Within r2SCAN on r2SCAN+rVV10 geometries, intact adsorbed AlMe2Cl on fluorinated monoclinic HfO2(-111), with 18.3 F per nm² (coverage 0.76 per nm²) (remark: the surface is metastable, as it has a lower form; a bond of the surface opens) is found to have a vacuum level with the adsorbate relative to that of the adsorbate-free surface of -0.01 eV. Within r2SCAN on r2SCAN+rVV10 geometries, the adsorbed product of the step O-H* + Cu(hfac)2 → O-Cu(hfac)* + Hhfac on α-cristobalite SiO2(101) with 4.9 single silanols per nm² (coverage 0.61 per nm²) (remark: the product may have lower forms) is found to have a vacuum level with the adsorbate relative to that of the adsorbate-free surface of -0.32 eV.